Computed values

thermal ALD of CuAl2 on Al/Cu-terminated θ-CuAl2(101) from Cu(hfac)2, then Al(CH3)3, then H2, doses: 10 Pa for 2 s then 100 Pa for 10 s then 100 Pa for 10 s, with 5 s purges, hfac: hexafluoroacetylacetonate | a mean-field microkinetic model on r²SCAN+rVV10//rev-vdW-DF2 (worse than guessing on published processes) (remark: this model missed its lab check; the precursor already loosens a ligand as it lands; the model has no sink for the precursor's carbon, so any that stays limits growth; saturation is unsure, as dense layers rebuild the surface; growth, with solid C favoured; the co-reactant alone keeps depositing its own metal) | net Al growth per cycle at 300 °C: 0.66 atoms/nm² | net Cu growth per cycle at 300 °C: 0.23 atoms/nm²
thermal ALD of Ni2Al3 on Al-terminated Ni2Al3(10-11) using Ni(CO)4, Al(CH3)2Cl and H2 in sequence, doses: 10 Pa for 2 s then 100 Pa for 10 s then 100 Pa for 10 s, with 5 s purges | a mean-field microkinetic model on rev-vdW-DF2 (worse than guessing on published processes) (remark: this model missed its lab check; growth from the precursor alone may be false; the model has no sink for the precursor's carbon, so any that stays limits growth; unlimited, CVD-like growth from an endless supply of gas, with solid C favoured) | net Al growth per cycle at 400 °C: 340 atoms/nm² | net Ni growth per cycle at 400 °C: 280 atoms/nm²
thermal-mode ALD of RuAl, step 1 RuH2(PF3)4, step 2 AlH(CH3)2, on the RuAl(110) growth surface with both Al and Ru in the terminating layer, doses: 10 Pa for 2 s then 100 Pa for 10 s, with 5 s purges | a mean-field microkinetic model on RPBE//rev-vdW-DF2 (worse than guessing on published processes) (remark: this model missed its lab check; growth from the precursor alone may be false; no growth of RuAl, with solid C favoured; that may be false, as this functional puts deposition too far uphill) | net Al growth per cycle at 100 °C: 0.00 atoms/nm² | net Ru growth per cycle at 100 °C: 0.00 atoms/nm² | net Al growth per cycle at 200 °C: 0.00 atoms/nm² | net Ru growth per cycle at 200 °C: 0.00 atoms/nm² | net Al growth per cycle at 300 °C: 0.00 atoms/nm² | net Ru growth per cycle at 300 °C: 0.00 atoms/nm²
thermal ALD of NiAl on Al-terminated NiAl(100) from Ni(CH2CHCH2)Cp, then Al(CH3CH(CH2)CH3)3, doses: 10 Pa for 2 s then 100 Pa for 10 s, with 5 s purges | a mean-field microkinetic model on optB88-vdW//rev-vdW-DF2 (worse than guessing on published processes) (remark: this model missed its lab check; growth from the precursor alone may be false; the precursor already loosens a ligand as it lands; the model has no sink for the precursor's carbon, so any that stays limits growth; growth, off the film's composition, with solid C favoured; the co-reactant alone keeps depositing its own metal; not yet steady) | net Al growth per cycle at 200 °C: 0.00 atoms/nm² | net Ni growth per cycle at 200 °C: 0.54 atoms/nm²
thermal ALD of CuAl on Al/Cu-terminated η2-CuAl(001) (axes b < c < a) from Cu(hfac)(cod), then Al(N(CH3)2)3, then H2, doses: 10 Pa for 2 s then 100 Pa for 10 s then 100 Pa for 10 s, with 5 s purges, cod: 1,5-cyclooctadiene, hfac: hexafluoroacetylacetonate | a mean-field microkinetic model on optB88-vdW//rev-vdW-DF2 (worse than guessing on published processes) (remark: this model missed its lab check; the precursor already loosens a ligand as it lands; the model has no sink for the precursor's carbon, so any that stays limits growth; saturation is unsure, as dense layers rebuild the surface; no growth of CuAl, with solid Al2O3 favoured; that may be false, as this functional puts deposition too far uphill; the co-reactant alone keeps depositing its own metal) | net Al growth per cycle at 100 °C: 0.00 atoms/nm² | net Cu growth per cycle at 100 °C: 0.00 atoms/nm² | net Al growth per cycle at 200 °C: 0.00 atoms/nm² | net Cu growth per cycle at 200 °C: 0.00 atoms/nm² | net Al growth per cycle at 300 °C: 0.00 atoms/nm² | net Cu growth per cycle at 300 °C: 0.00 atoms/nm²